RPBE//rev-vdW-DF2 run on reaction Rh(C2H4)2(acac)* → Rh(C2H4)2* + acac* on Rh(211) precovered with 4.5 Si per nm², 1.78 nm² cell, acac: acetylacetonate finished: E_a from the adsorbed reactant = 0.16 eV, transition-state energy referenced to the vapour-phase reactant = 0.25 eV
RPBE//rev-vdW-DF2 run on loss of one H atom from adsorbed CH₃CH₂I to the Ru(0001) surface, leaving CH₂CH₂I* and H*, at an iodine precoverage of 4.9 atoms per nm², lateral cell area: 1.02 nm² (remark: the reactant is unbound in this method, so this means little) finished: E_a from the adsorbed reactant = 1.64 eV
rev-vdW-DF2 run on reaction MoHCp(CO)3* → MoH(CO)3* + (Cp)* on Mo(110) precovered with 9.1 CO per nm², lateral cell area: 1.75 nm² (remark: this method missed its lab check on clean surfaces' barriers; only an estimate, as no saddle converged) finished: E_a from the adsorbed reactant = 5.22 eV, transition-state energy referenced to the vapour-phase reactant = 1.08 eV